Simulation summary

| Compound | System | Functional | Remark | Shortest bond from adsorbate Ta to surface N [Å] | Shortest hydrogen bond (N-H···F, from the surface's H to the acceptor) [Å] | Largest change in Ta-F bond length on adsorption [Å] |
|---|---|---|---|---|---|---|
| TaF5 adsorbed on TiN(111), with a full layer of NH in the places of the next N | coverage 1.08 per nm², intact | r²SCAN+rVV10 | an idealized termination | 2.19 | 1.85 | 0.077 |